First-principles data

When scandium dioxide (No. 2) (+3% uniaxial deformation along [001]) is calculated with MN12-L, the average DOS within approximately ±0.2 eV of the Fermi level is 0.286 states/eV per atom.
When Sc2Cu2C (R-3m) (on the lattice of Sc2Ag2C) is calculated with vdW-DF-cx, the average DOS within approximately ±0.2 eV of the Fermi level is 0.489 states/eV per atom.